Computed values

When rhombohedral Ga3FeO6 [R3, rhombohedral] is calculated with PET-OMat-S (machine-learned potential), the volume is 10.2 Å³/atom. We ran PET-OMat-S (machine-learned potential) on monoclinic Ga3B3AsSb5 [Cm, monoclinic] and found that its volume is 22.9 Å³/atom.